Experimentally, Pt (Fm-3m) has a plasma energy of 5.15 eV (fcc, optical). With GGA-PBE, we obtain for fcc Pt a Drude plasma energy ħω_p averaged over directions of 8.451 eV and an orientationally averaged ρλ figure of merit of 3.616 10⁻¹⁶ Ω m².